DFT results

According to r²SCAN+rVV10//rev-vdW-DF2, the reaction iPr-dad* → CH3CH(CH3)NCHCHNC(CH3)CH3* + H* on Ni(111) (iPr-dad: 1,4-diisopropyl-1,4-diazabutadiene) (remark: the same calculation in rev-vdW-DF2 missed its lab check) has an activation barrier from the adsorbed reactant of 0.80 eV and an energy of the transition state relative to the gas-phase reactant of -2.40 eV. According to r²SCAN+rVV10//rev-vdW-DF2, the reaction Ir(CH2CHCHCH2)(Cp)* → Ir(Cp)* + CH2CHCHCH2* on Ir(111) precovered with 1.9 (Cp) per nm² (slab cell with a surface area of 1.61 nm²) (remark: the same calculation in rev-vdW-DF2 missed its lab check on clean surfaces' barriers; the layer has a lower arrangement that the search missed; DFT didn't follow the whole path) has an activation barrier from the adsorbed reactant of 1.40 eV and an energy of the transition state relative to the gas-phase reactant of 0.29 eV. At the r²SCAN+rVV10//rev-vdW-DF2 level, the step Rh(acac)(CO)2* → Rh(CO)2* + acac* on an Rh(111) slab carrying 5.1 preadsorbed C2H5 per nm² (1.57 nm² cell, acac: acetylacetonate) (remark: the same calculation in rev-vdW-DF2 missed its lab check on clean surfaces' barriers; the barrier may be too high, as the path starts above the reactants' lowest state; a lower path may have been missed; the slab's lower magnetic state isn't used) shows an activation barrier from the adsorbed reactant of 2.20 eV and an energy of the transition state relative to the gas-phase reactant of -0.03 eV. At the optB88-vdW//rev-vdW-DF2 level, the reaction Al(CH3CH(CH2)CH3)(acac)* → Al(acac)* + CH3CH(CH2)CH3* on Al/Cu-terminated θ-CuAl2(101) (acac: acetylacetonate) (remark: the same calculation in rev-vdW-DF2 missed its lab check) shows an activation barrier from the adsorbed reactant of 1.11 eV. According to RPBE//rev-vdW-DF2, the reaction Co(iPr-amd)2* → Co(CH3CH(CH3)NC(CH2)NCH(CH3)CH3)(iPr-amd)* + H* on Si-terminated CoSi2(111) precovered with 4.0 I per nm² (1.49 nm² cell, iPr-amd: N,N'-diisopropylacetamidinate) (remark: may be bound too weakly, as this method favours another spin; the reactant is unbound in this method, so this means little) has an activation barrier from the adsorbed reactant of 2.29 eV. According to rev-vdW-DF2, the reaction Ru(C6H6)(chd)* → Ru(cyclo[CCHCHCHCHCH])(chd)* + H* on Al-terminated RuAl(100) precovered with 1.9 CH3CH(CH2)CH3 per nm² (1.61 nm² cell, chd: 1,3-cyclohexadiene) (remark: this method missed its lab check on clean surfaces' barriers; the barrier may be too low, as DFT didn't follow the whole path) has an activation barrier from the adsorbed reactant of 0.50 eV. According to optB88-vdW//rev-vdW-DF2, CH3N(CH)CH2* dissociation into CH3NCH2* and CH* on Pt(111) (remark: the same calculation in rev-vdW-DF2 missed its lab check) has an activation barrier from the adsorbed reactant of 1.36 eV. At the r²SCAN+rVV10//rev-vdW-DF2 level, the reaction Ni(CH3CH(CH2)CH3)Cl* → NiCl* + CH3CH(CH2)CH3* on Al-terminated Ni2Al3(10-11) (remark: the same calculation in rev-vdW-DF2 missed its lab check) shows an activation barrier from the adsorbed reactant of 0.21 eV.